First-principles data

orthorhombic Fe₂Pd₄CuPt intermetallic (space group Cmmm, no. 65) / optB86b-vdW / net magnetic moment μ 0.95 μB per atom
monoclinic Sr₂MnHgO₂Se₂ (space group Cm, no. 8) / HSE06 hybrid DFT / net magnetic moment μ 0.00 μB per atom
cubic iron germanide (Fe₃Ge) (space group Pm-3n, no. 223) / r²SCAN+rVV10 / net magnetic moment μ 2.00 μB per atom; vs experiment: Fe3Ge (Ni3Sn type, P63/mmc): saturation moment per atom = 1.43 μB
La2Co2GeSi (space group P4mm) / r²SCAN+rVV10 / net magnetic moment μ 0.17 μB per atom
tetragonal Ni₂Co₃ intermetallic (space group I4/mmm, no. 139) / r2SCAN meta-GGA / net magnetic moment μ 1.40 μB per atom; vs experiment: Co0.6Ni0.4 (alloy, Fm-3m): saturation moment per atom = 1.33 μB
cubic titanium gold nitride (Ti₃AuN) (space group Pm-3m, no. 221) / HSE06 hybrid DFT (remark: doubtful: the cells may be in different spin or electronic states, so their differences needn't come from the stated change) / net magnetic moment μ 0.11 μB per atom
trigonal calcium vanadium zinc fluoride (CaVZnF₆) (space group P312, no. 149), +3.6% biaxial strain in the (0001) plane / AM05 / net magnetic moment μ 0.33 μB per atom
stannite Cu₂MnSnSe₄, +2% biaxial strain in the (001) plane, other dimensions held / r²SCAN+rVV10 / net magnetic moment μ 0.62 μB per atom
tetragonal thallium manganese tin telluride (Tl₂MnSnTe₄) (space group I-42m, no. 121) / PBEsol+U / net magnetic moment μ 0.00 μB per atom
tetragonal lanthanum titanium gallium carbide (LaTi₂GaC) (space group P4/mmm, no. 123) / GGA-PBEsol / net magnetic moment μ 0.08 μB per atom
Pt8NiPd (space group P4/m), -1.6% biaxial strain in the (001) plane / LDA+SOC / net magnetic moment μ 0.08 μB per atom
cubic IrNiCuAl intermetallic (space group F-43m, no. 216), on the lattice of IrPtCuAl / HSE06 hybrid DFT / net magnetic moment μ 0.13 μB per atom